r²SCAN gives Zr6RhTe2 (P-62m) a reflectance (450 nm) of 50 %, a reflectance (550 nm) of 55 %, a reflectance (633 nm) of 55 % and a reflectance (650 nm) of 55 %.
r²SCAN predicts that LaRh5SnP2 (lanthanum rhodium tin phosphide) (P4/mmm, no. 123) has a reflectance (450 nm) of 52 %, a reflectance (550 nm) of 50 %, a reflectance (633 nm) of 48 % and a reflectance (650 nm) of 49 %.
r²SCAN gives Rh2AuSi4 (R-3m) a reflectance (450 nm) of 44 %, a reflectance (550 nm) of 43 %, a reflectance (633 nm) of 47 % and a reflectance (650 nm) of 48 %.
r²SCAN predicts that intermetallic BaMg5Pd2 (Immm, no. 71) has a reflectance (450 nm) of 65 %, a reflectance (550 nm) of 75 %, a reflectance (633 nm) of 78 % and a reflectance (650 nm) of 79 %.
r²SCAN gives intermetallic MgPd5Ag2 (I4/mmm, no. 139) a reflectance (450 nm) of 56 %, a reflectance (550 nm) of 61 %, a reflectance (633 nm) of 63 % and a reflectance (650 nm) of 64 %.
r²SCAN predicts that Sr3Cu2Ge3 (strontium copper germanide) (Cmcm, no. 63) has a reflectance (450 nm) of 41 %, a reflectance (550 nm) of 45 %, a reflectance (633 nm) of 43 % and a reflectance (650 nm) of 43 %.
r²SCAN gives L21 Ni2ZnGe a reflectance (450 nm) of 48 %, a reflectance (550 nm) of 42 %, a reflectance (633 nm) of 36 % and a reflectance (650 nm) of 37 %.
r²SCAN predicts that Sr2In7Si (P-4m2) has a reflectance (450 nm) of 67 %, a reflectance (550 nm) of 57 %, a reflectance (633 nm) of 57 % and a reflectance (650 nm) of 58 %.
r²SCAN predicts that intermetallic Y4Rh3In (P4/mmm, no. 123) has a reflectance (450 nm) of 40 %, a reflectance (550 nm) of 37 %, a reflectance (633 nm) of 43 % and a reflectance (650 nm) of 46 %.
r²SCAN predicts that intermetallic MgZrAl (P-62m, no. 189) has a reflectance (450 nm) of 50 %, a reflectance (550 nm) of 57 %, a reflectance (633 nm) of 55 % and a reflectance (650 nm) of 55 %.
r²SCAN predicts that ZrTiAs (zirconium titanium arsenide) (I4/mmm, no. 139) has a reflectance (450 nm) of 50 %, a reflectance (550 nm) of 50 %, a reflectance (633 nm) of 52 % and a reflectance (650 nm) of 53 %.
r²SCAN+rVV10 predicts that LiMn3Se2S4 (P-3m1, no. 164) has a reflectance (450 nm) of 36 %, a reflectance (550 nm) of 40 %, a reflectance (633 nm) of 40 % and a reflectance (650 nm) of 40 %.
r²SCAN gives La3Rh4Ge2 (C2/m) a reflectance (450 nm) of 51 %, a reflectance (550 nm) of 53 %, a reflectance (633 nm) of 55 % and a reflectance (650 nm) of 55 %.
r²SCAN+rVV10 gives NiSeS (P3m1, no. 156) a reflectance (450 nm) of 62 %, a reflectance (550 nm) of 62 %, a reflectance (633 nm) of 61 % and a reflectance (650 nm) of 60 %.
r²SCAN predicts that intermetallic MgPd3Au12 (P4/mmm, no. 123) has a reflectance (450 nm) of 53 %, a reflectance (550 nm) of 54 %, a reflectance (633 nm) of 63 % and a reflectance (650 nm) of 65 %.
r²SCAN predicts that AuSc4SeS2 (P2/m) has a reflectance (450 nm) of 43 %, a reflectance (550 nm) of 49 %, a reflectance (633 nm) of 53 % and a reflectance (650 nm) of 52 %.